First-principles data

r²SCAN+rVV10 with HSE06 band edges predicts that Te(10-10) with a PbS(100) overlayer (remark: this method missed its lab check) has a valence-band edge of the film above that of the substrate of 0.06 eV and a conduction-band edge of the film above that of the substrate of 0.01 eV.
r²SCAN+rVV10 with HSE06 band edges predicts that Ba3P4(110) with an InGaN2(010) [wurtzite (10-10)] overlayer has a valence-band edge of the film above that of the substrate of -1.24 eV and a conduction-band edge of the film above that of the substrate of -0.71 eV.
HSE06 predicts that MgGeP2(101) with a CuAlSe2(101) overlayer, lattice match 2 (remark: this method missed its lab check) has a valence-band edge of the film above that of the substrate of 0.05 eV.
r²SCAN+rVV10 with HSE06 band edges gives AlF3(10-11) with a rhombohedral Ga2O3(0001) overlayer a valence-band edge of the film above that of the substrate of 2.49 eV and a conduction-band edge of the film above that of the substrate of -3.62 eV.